{"compound": "Sn₃Pd₇Mn₂", "space_group": "I4/mmm, #139", "method": "r2SCAN", "remark": "the magnetic order is undecided", "net moment [μB per atom]": 0.75}
{"compound": "MoV₃O₆", "space_group": "R3, #146", "system": "ion: Cu, by: interstitial, directions: 1", "method": "a search for hops corrected in HSE06 (with a learned potential, which alone relaxed some or all structures)", "migration barrier for interstitial Cu along the easiest path, by HSE06 [eV]": 2.758}
{"compound": "hexagonal Al₄SiC₄", "system": "compare: mixture", "method": "BEEF-vdW", "formation energy in BEEF-vdW [eV per atom]": -0.082, "spread of the formation energy over BEEF-vdW's ensemble [eV per atom]": 0.203, "spread of the energy above the mixture of its competing phases [meV per atom]": 4, "share of the ensemble in which it lies below the mixture of its competing phases [%]": 0.00}
{"compound": "MoSc₂O₆", "space_group": "P321, #150", "method": "r²SCAN+rVV10", "volume [Å³ per atom]": 11.5}